[DFT (r2SCAN)] ScTi2Pd9 (P4/mmm, tetragonal): Sc 3d projected DOS at the Fermi level (states/eV per Sc atom) = 0.13, Ti 3d projected DOS at the Fermi level (states/eV per Ti atom) = 0.30, Pd 4d projected DOS at the Fermi level (states/eV per Pd atom) = 0.057
[r2SCAN+rVV10] La6Ge2Te3Se (C2/m, monoclinic): La 5d projected DOS at the Fermi level (states/eV per La atom) = 0.55, La 4f projected DOS at the Fermi level (states/eV per La atom) = 0.076, Ge 4s projected DOS at the Fermi level (states/eV per Ge atom) = 0.001, Ge 4p projected DOS at the Fermi level (states/eV per Ge atom) = 0.11, Te 5s projected DOS at the Fermi level (states/eV per Te atom) = 0.002, Te 5p projected DOS at the Fermi level (states/eV per Te atom) = 0.061
[DFT (r2SCAN)] Sr2Pd3Cu (P63/mmc, hexagonal): Sr 4d projected DOS at the Fermi level (states/eV per Sr atom) = 0.33, Pd 4d projected DOS at the Fermi level (states/eV per Pd atom) = 0.17, Cu 3d projected DOS at the Fermi level (states/eV per Cu atom) = 0.11
[DFT (r2SCAN)] MoPdPt (Pmmn, orthorhombic): Mo 4d projected DOS at the Fermi level (states/eV per Mo atom) = 1.08, Pd 4d projected DOS at the Fermi level (states/eV per Pd atom) = 0.35, Pt 5d projected DOS at the Fermi level (states/eV per Pt atom) = 0.35